Simulation summary

When the band of the O-H stretch of hydrogen-bonded OH bonded to Si (the lower in wavenumber of 2 such; one mode per cell) at the reacting site before the step O-H* + SiMe2(NMe2)2 → O-SiMe(NMe2)2* + CH4 on OH-terminated amorphous SiO2 (4.1 OH nm⁻²) (A_cell = 1.5 nm²) is calculated with rev-vdW-DF2 (remark: not checked against measurements; one small patch, and a learned potential made the glass), the absolute IR intensity A per cell (E-field perpendicular to the surface) is 0.0 km/mol.

We ran r²SCAN+rVV10 on the band of the N-C stretch of CH3 bonded to N (mixed with the C-C stretch of CH3 bonded to C; the lower in wavenumber of 2 such; 3 modes per cell) at the reacting site after the step O-H* + Hf(NEtMe)4 → O-Hf(NEtMe)3* + HNEtMe on Si(100)-(2×1), with one OH and one H on each dimer, and every OH on the same side of the row (1.2 nm² cell) (remark: not checked against measurements; this method's intensities are noisy on Si and Ge, and weak ones by twofold or more; the product may have lower forms) and found that its absolute IR intensity A per cell (E-field perpendicular to the surface) is 11 km/mol.